DFT results

1. interstitial O beneath the Al-terminated (110) surface of γ-TiAl, indices of the four-atom cell, the most weakly bound atom of an adsorbed layer of 10.2 O atoms/nm² (7 per cell), with the others left on the surface, most stable site 2.15 to 5 Å deep: rev-vdW-DF2 height of O above the clean surface's top atoms -2.83 Å, distance from O to the nearest Al 1.88 Å, distance from O to the nearest Ti 2.03 Å, distance from O to the nearest other O of the layer 3.01 Å, Bader charge of O -1.57 e
2. O incorporated interstitially just under the mixed Al–Ru termination of RuAl(110), oxygen overlayer of 10.5 atoms/nm² (8 per cell), most loosely bound atom at its most stable interstitial site within a depth of 2.15 Å, others left adsorbed: rev-vdW-DF2 height of O above the clean surface's top atoms -0.58 Å, distance from O to the nearest Al 1.95 Å, distance from O to the nearest Ru 2.07 Å, distance from O to the nearest other O of the layer 2.64 Å, Bader charge of O -1.28 e